Compound  Theory  Remark  Reaction energy (each species adsorbed separately) [eV]
Mo(CO)5* fragmentation step giving Mo(CO)4* + CO* on an Mo(110) slab  r²SCAN+rVV10//rev-vdW-DF2  this method puts whole depositions too far uphill  -0.69
cyclo[CH2CHCHCHCHCH]* → C6H6* + H* on Ru(10-11)  r²SCAN+rVV10//rev-vdW-DF2  not checked against measurements  -0.92